Computed values

Compound & Case & Functional & Remark & Result \\
\hline
an S vacancy with added NH near the interface of amorphous Al2O3 on monolayer MoS2 & 1.5 Å into the monolayer MoS2 from interface 1 & HSE06+D3(BJ) & one site in one model; the passivant doesn't stay bonded at the defect; this method missed its lab check & trap level Et(+2/+1) measured from EV of the MoS2 monolayer 0.16 eV; trap level Et(+2/0) measured from EV of the MoS2 monolayer 0.19 eV; trap level Et(+1/0) measured from EV of the MoS2 monolayer 0.22 eV \\
H_i near the a-SiO2/1L-MoS2 interface & 0.4 Å into the monolayer MoS2 from interface 2, bonded to 1 O at charge +1, bonded to 1 S at charge -1 & TASK & one site in one model; a metastable level in HSE06; includes a wider rearrangement of the stack; the same calculation in HSE06 missed its lab check & trap level Et(+1/0) measured from EV of the MoS2 monolayer 1.70 eV \\